Calculated properties

Task: estimate the r2SCAN+rVV10 result for a surface Ir atom (bonded to H and 9 Ir, and to C of the adsorbate; 0.1 Å above the adsorbate-free surface's top heavy atom) beside intact adsorbed (1,3-cyclohexadiene)(methylcyclopentadienyl)iridium on uncovered (111) face of iridium (adsorbed at an areal density of 0.98/nm²) (remark: partly dissociated, with a bond stretched by over 18%).
Answer: bond distance R(Ir–H) 1.85 angstrom, shortest Ir–Ir bond 2.67 angstrom, d_max(Ir–Ir) 2.81 angstrom and interatomic distance of the Ir-C bond (substrate to adsorbate) 2.19 angstrom